Calculated properties

Ti2Pt2GeSi [R3m] / LDA / conduction-band effective mass 0.52 mₑ
Sb2S3 [No. 14], -1.6% equibiaxial strain in (010) / HSE06+D3(BJ) / theoretical smallest direct gap 2.231 eV; vs lab value: unstrained Sb2S3 (Pnma): smallest direct gap 1.72 eV (single crystal, optical absorption)
ordered In0.25Al0.75P0.5Sb0.5 [No. 160], +1.5% equibiaxial strain in (0001) / optB88-vdW / energy relative to the unstrained structure 4.610 meV/atom / average in-plane stress (tensile positive) 1.770 GPa
ZnLaYAl [No. 216] / MACE-MPA-0 (machine-learned potential) / softest optical mode frequency at q = 0 (negative if unstable) 85.57 cm^-1
Cu2Sb-type MnAlGe, +2% [001] uniaxial strain, lateral dimensions fixed / r2SCAN / mean nearest-neighbour distance 2.555 Å / minimum first-shell coordination distance d_min of Mn 2.586 Å / maximum distance from Mn to its first-shell neighbors 2.728 Å
L12 PtPd3 [Pm-3m], -1% biaxial strain in the (001) plane / LDA (remark: doubtful) / mean carrier speed at the Fermi energy 2.557 10⁵ m/s
CaB2GeO6 [R-3] / PBEsol / C33 157.2 GPa / C44 52.23 GPa / ν_VRH 0.279 / longitudinal wave velocity of the polycrystalline aggregate 7.797 km/s / transverse wave speed c_T in a polycrystalline solid 4.314 km/s / Debye temperature Θ_D from the average sound velocity 663.8 K
HfNbSe4 [P2/m] / HSE06+D3(BJ) / average volume per atom 21.5 Å3/atom
KPO3 [No. 160] / PBEsol / conduction-band effective mass 0.64 mₑ
In3NAs2 [No. 156], -1% equibiaxial strain in (10-10) / PET-MAD-S 1.6 (machine-learned potential) / energy relative to the unstrained structure 1.687 meV/atom / average in-plane stress (tensile positive) -1.180 GPa
MgPd2O3 [C2/m], on the lattice of MgNi2O3 / HSE06 / density of states within about 0.4 eV of the Fermi energy 0.291 states/eV per atom
monoclinic HfMo2O8 [No. 15] / r2SCAN / average volume per atom 12.9 Å3/atom
SrMg3Cu2 [No. 191] / PBEsol / C33 89.62 GPa / C44 29.34 GPa / direction-averaged Drude plasma frequency 5.887 eV / in-plane Drude plasma frequency 5.154 eV / ω_p ∥ c 7.131 eV / ⟨ρλ⟩ (orientational average) 11.15 10⁻¹⁶ Ω m²
ordered In0.75Ga0.25Te0.25S0.75 [No. 6] / PBEsol (remark: doubtful) / average high-frequency dielectric constant 12.82 / directionally averaged long-wavelength refractive index 3.581
macedonite (PbTiO3), +1.5% shear, axes [001] and [100] / r2SCAN (remark: doubtful: two programs disagree under PBEsol) / static k value 39.7; vs lab value: unstrained PbTiO3 (P4mm): static permittivity 200 (ceramic, approximate)
ordered ZnIn0.5Al1.5O4 [No. 166] / PET-OMat-S (machine-learned potential) / G_H 82.98 GPa / Young's modulus (Voigt–Reuss–Hill average) 213.3 GPa / C11 287.6 GPa / C12 102.2 GPa / C13 92.22 GPa / C33 344.2 GPa